DFT results

Ir(CH2CHCH2)3 adsorbed on Ir(111) with a precoverage of 3.7 NH nm⁻², slab cell with a surface area of 1.61 nm²; rev-vdW-DF2 (remark: the layer rearranges into a lower form than its reference; the search may have missed a lower arrangement of the layer); shortest adsorbate-to-substrate C–Ir bond distance: 2.15 angstrom; longest intra-adsorbate Ir-C bond length: 2.17 angstrom; largest C-C bond length inside the adsorbate: 1.48 angstrom